DFT results

We ran DFT (r2SCAN) on AlGaPSb (#25) (-1% (010) biaxial strain) and found that its energy relative to the unstrained cell is 2.254 meV/atom and its mean in-plane stress, positive in tension is -1.490 GPa. When wadsleyite (Mg2O4Si) (#74) ([001] axis strained uniaxially by +0.5%) is calculated with rigid-ion Morse (force field), the energy relative to the unstrained cell is 0.135 meV/atom and the uniaxial stress, positive in tension is 0.863 GPa. When As3Ga2In4Sb3 (#115) ([110] axis strained uniaxially by +3%) is calculated with DFT (PBE), the energy relative to the unstrained cell is 3.566 meV/atom and the uniaxial stress, positive in tension is 1.350 GPa. When 1T-HfSe2 (#164) (+1% (0001) biaxial strain) is calculated with PET-OMat-S+D3(BJ) (machine-learned potential), the energy relative to the unstrained cell is 2.238 meV/atom and the mean in-plane stress, positive in tension is 1.420 GPa. When Cs3TaO8 (I-42m) (+3% biaxial strain in the (110) plane) is calculated with DFT (LDA), the energy relative to the unstrained cell is 3.881 meV/atom and the mean in-plane stress, positive in tension is 1.370 GPa. We ran PET-OMat-S+D3(BJ) (machine-learned potential) on NbOCl3 (P-421m) (+3.6% uniaxial strain along [100], other dimensions held) and found that its energy relative to the unstrained cell is 1.400 meV/atom and its uniaxial stress, positive in tension is 0.469 GPa. We ran vdW-DF-cx on MgO2Zn (#123) (-3% (001) biaxial strain) and found that its energy relative to the unstrained cell is 18.70 meV/atom and its mean in-plane stress, positive in tension is -10.97 GPa. When niggliite (PtSn) ([11-20] axis strained uniaxially by -2%) is calculated with PET-OMat-S (machine-learned potential), the energy relative to the unstrained cell is 1.896 meV/atom and the uniaxial stress, positive in tension is -1.323 GPa. When As2CdHfO8 (#119) (-2.4% (001) biaxial strain) is calculated with DFT (PBEsol) (remark: doubtful), the energy relative to the unstrained cell is 12.55 meV/atom. We ran DFT (PBEsol) on B20 GeRu ([110] axis strained uniaxially by -3%) and found that its energy relative to the unstrained cell is 10.38 meV/atom and its uniaxial stress, positive in tension is -7.679 GPa. We ran rev-vdW-DF2 on MoSeTe (#187) (+1.5% (0001) biaxial strain) and found that its energy relative to the unstrained cell is 5.380 meV/atom and its mean in-plane stress, positive in tension is 2.525 GPa. We ran MACE-MPA-0 (machine-learned potential) on Bi4O4SeTe (#65) ([010] axis strained uniaxially by -1%) and found that its energy relative to the unstrained cell is 0.530 meV/atom and its uniaxial stress, positive in tension is -0.861 GPa. When rutile O2Sn (#136) ([001] axis strained uniaxially by -3%) is calculated with DFT (PBEsol), the energy relative to the unstrained cell is 11.12 meV/atom and the uniaxial stress, positive in tension is -9.701 GPa. When Bi2Ge2Te5 (#8) (biaxially strained by +3% in the (010) plane, cell otherwise fixed) is calculated with optB88-vdW, the energy relative to the unstrained cell is 10.37 meV/atom and the mean in-plane stress, positive in tension is 1.441 GPa. We ran MACE-MPA-0 (machine-learned potential) on La2YLuO6 (P21/c) (+2% biaxial strain in the (001) plane) and found that its energy relative to the unstrained cell is 8.577 meV/atom and its mean in-plane stress, positive in tension is 4.432 GPa. When Mg2O3Zn (#164) (+3% (0001) biaxial strain) is calculated with DFT (PBEsol), the energy relative to the unstrained cell is 17.96 meV/atom and the mean in-plane stress, positive in tension is 9.939 GPa.